dilithium peroxide (C2/m)
functional: PBEsol
a: 5.642 Å
unit cell dimension b: 3.493 Å
unit-cell parameter c: 3.889 Å
ρ: 2.158 g/cc
average nearest-neighbor distance: 1.732 Å
cell angle beta (conventional cell): 112.9 °
experiment: LiO (P63/mmc): density = 2.31 g/cm³

Mg2Zn2S3Se (P3m1), -1% uniaxial deformation along [11-20]
functional: r2SCAN
a: 3.966 Å
unit-cell parameter c: 12.94 Å
ρ: 3.364 g/cc
average nearest-neighbor distance: 2.377 Å
smallest first-neighbour distance of zinc: 2.333 Å
maximum distance from Zn to its first-shell neighbors: 2.447 Å

MgCd5Te6 (R3)
functional: r2SCAN
a: 8.004 Å
unit-cell parameter c: 22.73 Å
ρ: 5.341 g/cc
average nearest-neighbor distance: 2.823 Å

silicon dioxide (Ama2)
functional: r2SCAN
a: 8.310 Å
unit cell dimension b: 8.811 Å
unit-cell parameter c: 4.993 Å
ρ: 2.183 g/cc
average nearest-neighbor distance: 1.611 Å
experiment: SiO2 (amorphous, fused quartz fiber): density = 2.2 g/cm³